{"formula": "triclinic Al1 Ca2 F9 Pb1", "sg": "No. 2", "xc": "r²SCAN+rVV10", "rms displacement of Al along the a axis at 298 K [Å]": 0.084, "Al rms displacement from equilibrium along b, ⟨u_b²⟩^(1/2), at 298 K [Å]": 0.084, "rms thermal displacement of Al atoms parallel to c at 298 K [Å]": 0.075, "rms displacement of F along the a axis at 298 K [Å]": 0.111, "F rms displacement from equilibrium along b, ⟨u_b²⟩^(1/2), at 298 K [Å]": 0.111, "rms thermal displacement of F atoms parallel to c at 298 K [Å]": 0.110}
{"formula": "rhombohedral Cs1 Ho1 S2", "sg": "No. 166", "case": "at 600 K", "xc": "r²SCAN+rVV10", "Λ_median of heat-carrying phonons [nm]": 13, "median heat-carrier speed [km/s]": 2.0, "κ-weighted median phonon relaxation time [ps]": 5.6}
{"formula": "BaGa2Te2Se2", "sg": "Cccm", "xc": "r²SCAN+rVV10", "largest phonon frequency in the Brillouin zone [cm-1]": 267, "average phonon frequency ⟨ω⟩ [cm-1]": 127, "first-moment Debye temperature [K]": 243, "widest phononic band gap [cm-1]": 16, "zero-point vibrational energy [meV/atom]": 23.6, "cv at 298 K [J g⁻¹ K⁻¹]": 0.243}
{"formula": "orthorhombic S1 Se1 Si1", "sg": "No. 46", "case": "positive charge carriers (holes)", "xc": "HSE06 with spin–orbit coupling", "absolute Seebeck coefficient S(T = 600 K) at doping level N = 1e+18 cm⁻³ [μV K⁻¹]": 720, "absolute Seebeck coefficient S(T = 600 K) at doping level N = 1e+19 cm⁻³ [μV K⁻¹]": 522, "absolute Seebeck coefficient S(T = 600 K) at doping level N = 1e+20 cm⁻³ [μV K⁻¹]": 325, "absolute Seebeck coefficient S(T = 600 K) at doping level N = 1e+21 cm⁻³ [μV K⁻¹]": 136}